DFT results

## SiH2Cl2* dissociating to SiH2Cl* + Cl* on Co/Si-terminated CoSi(100) at 0.6 iPr-dad/nm², 1.56 nm² cell, iPr-dad: 1,4-diisopropyl-1,4-diazabutadiene
rev-vdW-DF2 results
remark: not checked against measurements; an adsorbed state may be short-lived
ΔE_rxn (species adsorbed separately): -0.24 eV